Q: What does BEEF-vdW give for Hf$_2$TiVTa$_4$Ge$_4$ [Amm2] (remark: doubtful: the cell and its end members may not have kept one structure)?
A: The energy of mixing from HfTiTa2Ge2 and HfVTa2Ge2 in the I4mm structure is -1.308 meV/atom.